1. a-InGaZnO$_4$ (low density, 5.24 g/cc), O atom (bonded to 2 In and 1 Ga; 2.79 Å from the defect) at an O vacancy holding one H (charge -1; as H on metal; the missing O was bonded to 2 Ga and 1 Zn; nearest metals Zn at 1.5 Å, Ga at 1.7 Å, Ga at 2.1 Å, In at 3.3 Å and In at 3.8 Å): HSE06 on r2SCAN geometries (remark: such values missed their lab check; a learned potential made the glass; metals trap two of the electrons, and in HSE06 such forms are almost never as stable as charge +1) C_Q (e²qQ/h) of ¹⁷O 3.91 MHz